1. bare Mo(110) slab, MoO2Cl2 adsorbed on a full inhibitor layer of 3-hexyne (bound by hexyne → C6H9* + ½ H2; 3.3 per nm²), less one molecule per cell,, 1.54 nm² supercell: r2SCAN+rVV10 (remark: not checked against measurements) molecular adsorption energy (negative if bound) -4.70 eV
2. amorphous Al2O3 surface with an OH density of 7.2 nm⁻², H2 adsorbed on a full inhibitor layer of methanesulfonic acid (bound by MeSO3H + OH* → CH3SO3* + H2O; 3.6 per nm²), 1.11 nm² supercell: optB88-vdW//r2SCAN+rVV10 (remark: r2SCAN+rVV10 missed its lab check on layers' densities and losses; one patch of a glass that a learned potential made; the reference surface relaxed to a lower form; the slab has a lower form) molecular adsorption energy (negative if bound) -0.10 eV
3. bare W(110) slab, TaCl5 adsorbed on a full inhibitor layer of (dimethylamino)trimethylsilane (bound by SiMe3(NMe2) → SiC5H14N* + ½ H2; 2.0 per nm²), 1.48 nm² supercell: r2SCAN+rVV10 (remark: not checked against measurements; it binds more strongly between the inhibitors) molecular adsorption energy (negative if bound) -0.92 eV
4. amorphous SiO2 with 4.1 OH per nm², RuO4 adsorbed on a full inhibitor layer of 1,3-dimethylimidazol-2-ylidene (bound by IMe + H* → C5H9N2*; 0.7 per nm²), 1.45 nm² cell: rev-vdW-DF2//r2SCAN+rVV10 (remark: not checked against measurements; one patch of a glass that a learned potential made; the slab has a lower form) molecular adsorption energy (negative if bound) -0.52 eV
5. bare Ru(0001) slab, tris(dimethylamino)silane adsorbed, 1.01 nm² supercell: rev-vdW-DF2//r2SCAN+rVV10 (remark: this method missed its lab check on desorption) molecular adsorption energy (negative if bound) -1.63 eV
6. bare Cu(111) slab, tricarbonyl(trimethylenemethane)ruthenium adsorbed on a full inhibitor layer of butylamine (bound by BuNH2 → C4H10N* + ½ H2; 6.1 per nm²), less one molecule per cell,, 1.48 nm² supercell: rev-vdW-DF2//r2SCAN+rVV10 (remark: not checked against measurements) molecular adsorption energy (negative if bound) -0.44 eV
7. amorphous Si3N4 with 4.3 NH2 and 4.3 NH per nm², dichlorobis(cyclopentadienyl)hafnium adsorbed on a full inhibitor layer of acetic acid (bound by AcOH + NH2* → C2H3O2* + NH3; 4.3 per nm²), less one molecule per cell,, 1.16 nm² cell: HSE06-D3(BJ)//r2SCAN+rVV10 (remark: not checked against measurements; one patch of a glass that a learned potential made; the slab has a lower form) molecular adsorption energy (negative if bound) -1.11 eV
8. amorphous HfO2 surface with an OH density of 6.7 nm⁻², dimethylbis(methylcyclopentadienyl)hafnium adsorbed on a full inhibitor layer of acetic acid (bound by AcOH + OH* → C2H3O2* + H2O; 6.7 per nm²), 1.19 nm² supercell: HSE06-D3(BJ)//r2SCAN+rVV10 (remark: not checked against measurements; one patch of a glass that a learned potential made) molecular adsorption energy (negative if bound) -0.87 eV
9. TiN(100) (clean surface), tricarbonyl(trimethylenemethane)ruthenium adsorbed on a full inhibitor layer of acetylacetone (enol) (bound by Hacac → C5H7O2* + ½ H2; 3.4 per nm²), 1.78 nm² supercell: rev-vdW-DF2//r2SCAN+rVV10 (remark: not checked against measurements; its electronic state is in doubt) molecular adsorption energy (negative if bound) -0.38 eV